Compound, System, Functional, Remark, Result
"free-standing (10-10) film of hexagonal La2O3, space group P-3m1, 4 cation layers thick", "3.9 × 3.9 × 6.1 Å cell setting, 2×1 lateral supercell, uptake of 2 HF per 48 Å² of each surface", PBEsol on r²SCAN+rVV10 geometries, not checked against measurements, "surface energy per unit area (mean of both faces, relative to the crystal and free HF at 0 K) -0.47 J/m^2; energy referenced to the hexagonal bulk (P-3m1) and free HF at 0 K -174.9 meV per cation"
"unsupported w-ZnO(0001) film (P6_3mc, 10 cation layers)", "2×2 lateral supercell (A = 36 Å²), F⁻ anions added on the positive polar face and H⁺ cations on the negative one, 2 per face", r²SCAN on r²SCAN+rVV10 geometries, not checked against measurements, "surface energy per unit area (mean of both faces, relative to the crystal and free HF at 0 K) 0.32 J/m^2; energy above the bulk hexagonal wurtzite phase (P63mc) plus free HF at 0 K 35.6 meV per cation; reaction energy relative to the bare film per pair of charges added to the surfaces, with uptake of HF (negative if favorable) -3.820 eV"
"freestanding HfO2 membrane with (100) faces and 4 cation layers, derived from the centrosymmetric Pbcn polymorph", "indexing cell: 4.9 × 5.7 × 5.2 Å, adsorbates: none", one-shot HSE06 on r²SCAN+rVV10 orbitals and geometries, not checked against measurements; it may have no barrier to the lower form; only metastable, surface energy per unit area (mean of both faces) 1.95 J/m^2; relative energy ΔE referenced to monoclinic P21/c bulk 967.5 meV per cation
"isolated slab of 13 cation layers cleaved from bulk α-Ga2O3 (corundum, R-3c) along the (10-10) plane", "indexing cell: 5.0 × 5.0 × 13.4 Å, adsorbates: none", PBEsol on r²SCAN+rVV10 geometries, not checked against measurements, surface energy per unit area (mean of both faces) 1.60 J/m^2; energy relative to the bulk β (C2/m) phase 282.5 meV per cation; energy of the parent crystal relative to bulk β (C2/m) 24.7 meV per cation; unsigned vacuum potential jump ΔV_vac between opposite faces 0.00 eV